As measured, unstrained CoPd3 (phase not stated) has a saturation moment per atom of 0.84 μB. According to HSE06, CoPd3 (P4/mmm, no. 123) ((001)-plane biaxial strain: +2%) has a magnetic moment of 0.80 μB/atom.